DFT results

r2SCAN+rVV10 predicts that the reaction O-H* + Ru(EtCp)2 → O-Ru(EtCp)* + EtCpH (Ru(EtCp)2 = bis(ethylcyclopentadienyl)ruthenium) at a full inhibitor layer of trimethoxy(propyl)silane (bound by Si(nPr)(OMe)3 + H* → SiC5H13O2* + CH4O; 2.3 per nm²), less one molecule per cell, on hydroxylated monoclinic ZrO2 (-111) surface with a bridging OH density of 4.5 nm⁻² (1.33 nm² supercell) has a reacting H–C bond distance at the saddle point of 1.33 Å, a TS Ru···O distance, shorter reacting contact of 2.11 Å, a longer of the two reacting Ru-O distances at the TS of 2.19 Å, a reacting O–H bond distance at the saddle point of 1.30 Å, a shortest reacting Ru–C bond distance in the transition-state structure, of 5 of 2.53 Å and a longest of 5 reacting Ru–C distances in the TS geometry of 3.59 Å. GGA-PBEsol predicts that o-HfO2 (Pca2₁, polar) with 1.56% of O sites vacant and uncompensated ((111) film, biaxial misfit strain -2%, Hf32O63 computational cell) (remark: not checked against measurements) has an a lattice parameter of 5.178 Å, a b of 4.980 Å and a lattice constant c of 5.002 Å.